Simulation summary

HSE06 on r2SCAN+rVV10 geometries gives Ca in place of Ba at the 180° domain wall on (100) in tetragonal BaTiO3 (with a and b clamped to SrTiO3, charge 0, defect at (0, 0, 0) of the non-polar parent's cell, one defect per 65 Å² of wall, wall moving held flat) (remark: not checked against measurements; may not be converged with the cell's length) a barrier for the same area of wall without the defect of 0.413 eV.

r2SCAN+rVV10 predicts that Ti in place of Al at the 180° domain wall on (10-10) in wurtzite AlN (the zigzag inversion boundary IDB*, charge +1, one defect per 93 Å² of wall, wall moving held flat) (remark: not checked against measurements) has a barrier for the same area of wall without the defect of 3.109 eV.

r2SCAN+rVV10 gives O in place of N at the 180° domain wall on (21-30) in wurtzite AlN (an IDB* with a kink every 2½ cells, whose step moves those kinks, at +4% biaxial strain across the polar axis, charge +1, one defect per 83 Å² of wall) (remark: not checked against measurements) a barrier for the same area of wall without the defect of 0.665 eV.

PBEsol on r2SCAN+rVV10 geometries gives Al in place of Hf at the 180° domain wall on (110) in polar orthorhombic (Pca21) Hf0.5Zr0.5O2 (with the tetragonal pattern reversed and the polar layers in register, cations ordered in planes that alternate along c, charge -1, defect at (0, 0, 0) of the non-polar parent's cell, one defect per 74 Å² of wall, wall moving with oxygen crossing the cation plane) (remark: not checked against measurements; depends on the cell's width) a barrier for the same area of wall without the defect of 0.256 eV.

PBEsol on r2SCAN+rVV10 geometries gives H replacing N at the 180° (10-10) DW in wurtzite-phase AlN (IDB* zigzag wall, q = +2, 93 Å² of wall per defect, wall kept planar as it moves) (remark: not checked against measurements) a barrier for the same area of wall without the defect of 2.868 eV.

r2SCAN+rVV10 predicts that N substituting for O at the 180° domain wall on (010) in ferroelectric orthorhombic (Pca2_1) HfO2 (tetragonal mode in phase across the wall, in-register polar layers, -1 charge state, defect position (0.25, 0.75, 0.25) in nonpolar parent cell units, O site of coordination number 3, one defect every 106 Å² of wall, non-crossing wall motion (O within its cation tetrahedron)) (remark: not checked against measurements) has a barrier for the same area of wall without the defect of 0.523 eV.

LDA on r2SCAN+rVV10 geometries gives Ta substituting for Hf at the 180° domain wall on (100) in ferroelectric orthorhombic (Pca2_1) HfO2 (no sign change of the tetragonal X_2⁻ mode, polar layers in register, net charge +1, defect at fractional position (0, 0, 0) of the nonpolar parent, wall area 51 Å² per defect, wall migration by the shift-inside path (O stays in its cation tetrahedron)) (remark: not checked against measurements; depends on the cell's width) a barrier for the same area of wall without the defect of 0.316 eV.

PBEsol on r2SCAN+rVV10 geometries gives Nb in place of Ti at the 180° domain wall on (110) in tetragonal PbTiO3 (with a and b clamped to SrTiO3, charge +1, defect at (0.5, 0.5, 0.5) of the non-polar parent's cell, one defect per 91 Å² of wall) (remark: not checked against measurements) a barrier for the same area of wall without the defect of 0.330 eV.

LDA on r2SCAN+rVV10 geometries predicts that Sr_Hf–V_O complex at the 180° (010) domain wall in orthorhombic Pca2_1 HfO2 (Pbca-like DW, reversed tetragonal mode, in-register polar layers, q = 0, pair at nonpolar parent positions (0, 0, 0) and (0.25, -0.25, -0.25), O site (CN = 3), A_DW = 53 Å² per pair, DW motion via the through-cation-plane O path) (remark: not checked against measurements) has a barrier for the same area of wall without the defect of 0.840 eV.

r2SCAN+rVV10 predicts that an interstitial proton attached to O at the 180° domain wall lying in the (100) plane of the polar o-phase (Pca2₁) of HfO2 (with the tetragonal pattern reversed and the polar layers in register, charge +1, defect at (0.25, 0.25, 0.25) of the non-polar parent's cell, 4-fold O site, one defect per 51 Å² of wall, wall moving with oxygen crossing the cation plane) (remark: not checked against measurements) has a barrier for the same area of wall without the defect of 0.097 eV.

r2SCAN on r2SCAN+rVV10 geometries predicts that Hf replacing Al at the 180° (10-10) DW in wurtzite-phase AlN (+4% in-plane (0001) biaxial strain, zigzag inversion domain wall IDB*, charge +1, wall coverage of one defect per 94 Å², sideways motion with the wall held flat) (remark: not checked against measurements) has a barrier for the same area of wall without the defect of 2.039 eV.

LDA on r2SCAN+rVV10 geometries predicts that Si substituting for Hf at the 180° domain wall on (010) in ferroelectric orthorhombic (Pca2_1) Hf0.5Zr0.5O2 (with the tetragonal pattern kept and the polar layers in register, cations ordered in planes that alternate along c, at -2% biaxial strain across the polar axis, charge 0, defect at (0, 0, 0) of the non-polar parent's cell, one defect per 53 Å² of wall, wall moving with oxygen staying in its cation tetrahedron) (remark: not checked against measurements) has a barrier for the same area of wall without the defect of 0.204 eV.